First-principles data

compound  space group  system  method  electronic density of states near the Fermi level (within about 0.4 eV) [states/eV per atom]  average in-plane normal stress (+ tensile, − compressive) [GPa]
W$_{2}$MoN$_{3}$  P3m1  under biaxial strain of -1% in the (0001) plane  DFT-PBE  0.680  -4.306